According to transition-state theory on optB88-vdW//r2SCAN+rVV10, the reaction C3H9Si* + H2O → C3H10OSi + H* at a full inhibitor layer of (dimethylamino)trimethylsilane (bound by SiMe3(NMe2) + H* → SiC3H9* + C2H7N; 2.7 per nm²) on amorphous Al2O3 with 7.2 OH per nm² (1.11 nm² cell, gas at 10 Pa) (remark: r2SCAN+rVV10 missed its lab check on layers' densities and losses; a higher saddle may lie on the way; a lower path may exist; one patch of a glass that a learned potential made; the slab has a lower form; with estimated vibrations) has a common logarithm of the net per-site reaction rate in s⁻¹ at 150 °C, competition from other reactions ignored of -10.7, a common logarithm of the net per-site reaction rate in s⁻¹ at 250 °C, competition from other reactions ignored of -8.6, a common logarithm of the net per-site reaction rate in s⁻¹ at 350 °C, competition from other reactions ignored of -7.1 and a common logarithm of the net per-site reaction rate in s⁻¹ at 450 °C, competition from other reactions ignored of -6.0.
According to one-shot HSE06 on r2SCAN+rVV10 orbitals and geometries, an antipolar Pbca Hf₀.₅Zr₀.₅O₂ (001) slab in vacuum (6 cation layers) (indices based on a 10.0 × 5.2 × 5.1 Å unit cell, layered Hf/Zr ordering, 5 adsorbed H₂O per face, 53 Å² surface cell) (remark: this method missed its lab check; some molecules are loosely bound and turn easily; sensitive to the arrangement of H; the k-mesh can miss a band edge) has a bulk-referenced ionization potential (average of the two surfaces) of 7.31 eV.